Computed values

Q: What does hybrid DFT (HSE06) give for interstitial H in zinc-blende GaSb (space group F-43m)?
A: The nearest-neighbour distance d$_{NN}$ of H (neighbour: Sb), charge +1 is 1.75 angstrom.